Task: estimate the GGA-PBEsol result for PtNiSi2 (Pmn21) (remark: doubtful: it includes the strain energy of another functional's geometry).
Answer: formation energy -0.6 eV atom⁻¹

Q: What does r2SCAN+SOC give for a two-dimensional (2D) nanosheet of Pt1 Se2 (remark: doubtful: it includes the strain energy of another functional's geometry)?
A: The formation energy is -0.4 eV atom⁻¹.

Q: What does PET-MAD-S 1.6 (machine-learned potential) give for CuAu-ordered Ga₂SbAs (#115) (1 + 1 superlattice)?
A: The shear modulus (VRH average) is 35.03 GPa, the polycrystalline Young's modulus (Hill) is 86.94 GPa, the Poisson's ratio from the Hill-averaged bulk and shear moduli is 0.241, the Vickers hardness HV from an empirical formula is 5.290 GPa, the longitudinal sound velocity vl (polycrystalline) is 4.354 km/s and the shear sound speed (polycrystalline) is 2.544 km/s.

Q: What does GGA-PBEsol give for Al1 As1 B1 Sb1 (#7) (2 + 2 superlattice)?
A: The mean separation ⟨d⟩ between antimony and its 4 closest neighbors is 2.470 angstrom and the mean separation ⟨d⟩ between arsenic and its 4 closest neighbors is 2.291 angstrom.

Q: What does TPSS give for a two-dimensional (2D) nanosheet of Bi2 Se3 (remark: doubtful: it includes the strain energy of another functional's geometry)?
A: The formation energy is -0.4 eV atom⁻¹.

Q: What does r2SCAN+rVV10 give for C1 N1 Nb1 Ta1 (#143) (2 + 2 superlattice)?
A: The DOS near EF (about ±0.4 eV) is 0.286 states/eV per atom.

Q: What does GGA-PBE give for NiPtAg2Cu4 (P4/mmm) (1 + 1 superlattice)?
A: The DOS near EF (about ±0.4 eV) is 0.402 states/eV per atom.

Q: What does GGA-PBEsol give for Mo6IrPt (P-4m2) (2 + 2 superlattice)?
A: The DOS near EF (about ±0.4 eV) is 1.047 states/eV per atom.